Calculated properties

formula & system & functional & remark & C 1s core-level binding energy (CLBE, from the surface's pre-adsorption vacuum level, aligned to one measured peak) [eV] \\
\hline
(101)-oriented α-cristobalite SiO₂ with a single-silanol surface concentration of 4.9 × 10¹⁴ cm⁻² & C atom (in C9H17N2Zr; bonded to H, 2 C and Zr; one of 5 alike) of the adsorbed product of the step O-H* + ZrCp(NMe2)3 → O-Zr(C5H5)(NMe2)2* + HNMe2, coverage 0.61 per nm² & HSE06 ΔSCF on r2SCAN+rVV10 geometries & its lab check passed, but had no case like this; the product may have lower forms & 290.34 \\